{"formula": "ordered Sn3Te0.5Se0.5", "sg": "Pmmm", "case": "1 + 1 superlattice", "xc": "SevenNet-0 (machine-learned potential)", "E_f [eV atom⁻¹]": -0.17}